We ran r2SCAN+rVV10 on tetrakis(dimethylamido)hafnium adsorbed on a full inhibitor layer of phenylphosphonic acid (bound by PhPO3H2 + OH* → PC6H5O3* + H* + H2O; 3.3 per nm²) on OH-terminated amorphous HfO2 (6.7 OH nm⁻²) (1.19 nm² cell) (remark: one patch of a glass that a learned potential made) and found that its shortest distance from the molecule's Hf to an inhibitor's H is 2.94 Å, its h(Hf) of the precursor above the uppermost heavy atom of the unperturbed layer is 0.7 Å and its Q_Bader(adsorbate) is 0.02 e.